DFT results

Crystal & System & Functional & Remark & Result \\
\hline
Sc diffusion in bulk Ru & - & DFT (r2SCAN) & this method missed its lab check & ΔE_sub of Sc relative to the most stable Sc state there 0.00 eV; energy of the Sc_Ru–V_Ru pair relative to the most stable Sc state there 2.48 eV \\
Sc transport along the coincidence interface of Rh(111) with α-Al2O3(0001), Al-terminated & near-coincidence 3:1 cell, rotated through 30°, Al2O3 layer under -2.2% and -2.2% in-plane strain & DFT (r2SCAN) & this method missed its lab check; an idealized interface; the cell's two interfaces act on each other across the thin layer & ΔE_sub of Sc relative to the most stable Sc state there 0.00 eV; energy of the Sc_Rh–V_Rh pair relative to the most stable Sc state there 0.54 eV \\
scandium diffusion in the Al lattice & - & RPBE & the same calculation in r2SCAN missed its lab check & ΔE_sub of Sc relative to the most stable Sc state there 0.00 eV; energy of the Sc_Al–V_Al pair relative to the most stable Sc state there 0.57 eV \\